| compound | system | theory | remark | result |
|---|---|---|---|---|
| a-InGaZnO4 | In atom (bonded to 6 O; 2.85 Å from the defect) at interstitial H (charge +1; as a hydroxyl; nearest metals In at 2.6 Å, In at 2.6 Å, In at 2.8 Å, Ga at 3.3 Å and In at 3.3 Å) | r2SCAN meta-GGA | such values missed their lab check, which had only other elements; a learned potential made the glass | quadrupole coupling C_Q of ¹¹⁵In 219 MHz; field-gradient asymmetry η 0.76 |
| a-SiO2 with OH coverage of 4.1 nm⁻² | Si atom (in SiH3; bonded to 3 H, and to O of the surface) of the adsorbed product of the step O-H* + Si2H6 → O-SiH3* + SiH4, coverage 0.69 per nm² | PBEsol ΔSCF on r2SCAN+rVV10 geometries | not checked against measurements; one small patch, and a learned potential made the glass; the surface is metastable, as it has a lower form; the product may have lower forms | core-level Si 2p3/2 binding-energy shift (relative to Si bonded to 3 H and Si in gaseous Si2H6) 0.64 eV |